Simulation summary

Task: estimate the MACE-MPA-0 (machine-learned potential) result for KTlCu2Cl4 (I222, No. 23).
Answer: heat of formation -1.07 eV per atom

Q: What does SG4 give for Sr2NiGe2 (C2/m, No. 12)?
A: The theoretical band-gap energy is 0.00 eV.

Task: estimate the HSE06 hybrid DFT result for Ta substituting for Sc (site 1 of 2) in Sc6SnSe5 (C2/m) (1 in 24).
Answer: DOS near E_F (about ±0.4 eV) 0.401 states/eV per atom

Task: estimate the SevenNet-0 (machine-learned potential) result for Nb5VW4 (P4/mmm, No. 123) (remark: without LO-TO splitting).
Answer: highest Γ-point phonon frequency 231 cm⁻¹

Q: What does MS-PBEl give for a (11-20) film of Mg2PbS3 (about 8 Å thick (on the ordered crystal's own axes), with Hg for the outermost Pb)?
A: The E_vac − E_VBM is 5.89 eV.

Q: What does PET-MAD-S 1.6 (machine-learned potential) give for Ag3Pd5 (Imm2, No. 44)?
A: The heat of formation is -0.02 eV per atom.

Task: estimate the r2SCAN meta-GGA result for the (010) surface of FeCo3Pt (P21/m) (5.4 Å film).
Answer: mean nearest-neighbour (NN) spacing 2.432 Å, distance between the top and bottom atomic planes of the slab 3.746 Å and shortest nearest-neighbor distance 2.391 Å

Q: What does AM05 give for Zn2Cd4S5Se (P1, No. 1)?
A: The CBM effective mass is 0.13 m0.

Task: estimate the BEEF-vdW result for the neutral Vac_Au defect (site 1 of 2) in Sr2Au3Bi (Fmmm, No. 69) (36-atom cell).
Answer: DOS near E_F (about ±0.4 eV) 0.299 states/eV per atom

Task: estimate the SOGGA result for the neutral Sc_Sb defect (site 1 of 3) in Sc4Sb3Se (Pmm2, No. 25) (32-atom cell).
Answer: DOS near E_F (about ±0.4 eV) 0.657 states/eV per atom

Task: estimate the HSE06 hybrid DFT result for the neutral Ga_Sb defect in GaSb (P4_2/mnm, No. 136) (32-atom cell, Ga-rich) (remark: doubtful: it includes the strain energy of another functional's geometry).
Answer: energy of formation 1.37 eV

Task: estimate the r2SCAN meta-GGA result for Sc4GeO8 (C2/m, No. 12).
Answer: CBM effective mass 0.95 m0

Q: What does r2SCAN+SOC give for the Ge_Al defect in PtZn2Al (P6_3/mmc, No. 194) (1 in 8)?
A: The DOS near E_F (about ±0.4 eV) is 0.196 states/eV per atom.

Task: estimate the r2SCAN meta-GGA result for the (100) facet of Nb2Fe (I4/mcm, No. 140) (9.0 Å film).
Answer: DOS near E_F (about ±0.2 eV) 0.914 states/eV per atom, spin polarization ratio near the Fermi energy 5.96 % and largest atomic spin magnetic moment 2.050 Bohr magnetons

Task: estimate the HSE06 hybrid DFT result for the (11-20) surface of RaCd2As2 (P-3m1) (6.8 Å film).
Answer: theoretical minimum vertical band gap 0.743 eV

Q: What does HSE06 hybrid DFT give for the (100) facet of SrAl2Te4 (I422, No. 97) (4.1 Å film)?
A: The EA is 2.95 eV.

Q: What does r2SCAN meta-GGA give for the (010) surface of Zr5In (Cmmm) (20.4 Å film)?
A: The specific surface energy is 1.79 J m-2.

Task: estimate the r2SCAN meta-GGA result for Sc4TiIr5 (P4/mmm, No. 123).
Answer: average volume per atom 16.3 Å³ per atom

Q: What does r2SCAN meta-GGA give for the (001) facet of NaO4I (C2/c, No. 15) (5.9 Å film)?
A: The mean nearest-neighbour (NN) spacing is 1.880 Å, the distance between the top and bottom atomic planes of the slab is 4.946 Å and the shortest nearest-neighbor distance is 1.769 Å.

Task: estimate the DFT (PBEsol) result for Ca3Ta3WN7Cl (R3m, No. 160) (far pair) (remark: doubtful: the cells may differ in a second way, such as a distortion that only some of them made, so their differences needn't come from the stated change).
Answer: pair association energy (negative favors association) 0.035 eV

Q: What does HSE06 hybrid DFT give for KLuW2O8 (C2/c)?
A: The theoretical largest spacing between adjacent energy levels near the Fermi level is 5.056 eV and the theoretical HOMO-LUMO gap is 5.056 eV.

Task: estimate the HSE06 hybrid DFT result for the (100) facet of RuPd2NiGe2 (P4_2/nmc, No. 137) (3.7 Å film).
Answer: DOS near E_F (about ±0.2 eV) 0.395 states/eV per atom, spin polarization ratio near the Fermi energy -18.26 % and largest atomic spin magnetic moment 0.901 Bohr magnetons

Q: What does PET-MAD-S 1.6+D3(BJ) (machine-learned potential) give for In5NP4 (R3m, No. 160)?
A: The heat of formation is -0.21 eV per atom.

Task: estimate the v2-sregTM result for a (100) film of LaBi3 (about 9 Å thick ({110} on the underlying tetragonal axes), with Pb for the outermost Bi).
Answer: workfunction 3.50 eV